First-principles data

Formula	Symmetry	Case	Method	Remark	Density of states N(E) averaged over approximately E$_F$ ± 0.2 eV [states/eV per atom]
In	Fm-3m	(001) surface, 16.4 Å film	PBEsol	doubtful	0.510